Simulation summary

[HSE06 on r²SCAN geometries] a-Ga-Zn-O (cation ratio Ga:Zn = 2:1), Zn atom (bonded to 4 O; 3.46 Å from the defect) at interstitial H (charge -1; as a hydroxyl; nearest metals Zn at 2.3 Å, Ga at 2.5 Å, Ga at 3.1 Å, Zn at 3.4 Å and Ga at 3.4 Å) (remark: such values missed their lab check; a learned potential made the glass; metals trap two of the electrons): ⁶⁷Zn quadrupole coupling constant (C_Q) = 12.9 MHz